| formula | symmetry | system | theory | remark | result |
|---|---|---|---|---|---|
| beryllium- and zirconium-codoped wurtzite AlN, with 12.5% and 12.5% of cation sites occupied, respectively | - | stress-free, one quasi-random Al36Be6Zr6N48 cell | DFT (LDA) | linear only in small strains | longitudinal sound speed along c at open circuit 9.29 km/s |
| zinc-blende GaP | F-43m | Tc on Ga's site, net spin 1 μB at charge +1 and 0 μB at charge 0 | DFT-r2SCAN | this method missed its lab check | transition level above valence band (+1/0) 0.07 eV; transition level below conduction band (+1/0) 1.78 eV |